Simulation summary

CH$_{3}$CC(O)CHC(ads) → CH$_{3}$C(ads) + CCHCO(ads) on Ru(0001) by rev-vdW-DF2 (remark: this method missed its lab check) → activation barrier from the adsorbed reactant 0.33 eV
Mo–CH$_{2}$CCH$_{2}$ bond cleavage in adsorbed Mo(CH$_{2}$CCH$_{2}$), giving Mo* + CH$_{2}$CCH$_{2}$*, on Mo(321) by r²SCAN+rVV10//rev-vdW-DF2 (remark: the same calculation in rev-vdW-DF2 missed its lab check) → activation barrier from the adsorbed reactant 0.90 eV